| Formula | System | Theory | Remark | Result |
|---|---|---|---|---|
| clean Ru(0001) surface | surface Ru atom (bonded to 9 Ru, and to O of the adsorbate; level with the adsorbate-free surface's top heavy atom; one of 2 alike) beside intact adsorbed HCHO, coverage 0.99 per nm² | r2SCAN ΔSCF on r2SCAN+rVV10 geometries | - | E_B(Ru 3d5/2) (E_F = 0, calibrated to one experimental line) 279.80 eV; Ru 3d5/2 chemical shift referenced to the substrate's own Ru 3d5/2 line -0.20 eV; ΔBE_initial(Ru 3d5/2) vs. substrate peak -0.12 eV; core-hole screening contribution to the Ru 3d5/2 BE shift relative to the substrate signal -0.08 eV |
| bare RuAl(110) | surface Ru atom (bonded to 6 Al and 4 Ru, and to N of the adsorbate; 0.2 Å above the adsorbate-free surface's top heavy atom) beside intact adsorbed SiH3(NMe2), coverage 1.00 per nm² | r2SCAN ΔSCF on r2SCAN+rVV10 geometries | its lab check passed, but had no case like this; its calibration, in a metal, may not carry over; at best metastable, as a reacted form is lower | E_B(Ru 3d5/2) (E_F = 0, calibrated to one experimental line) 278.89 eV |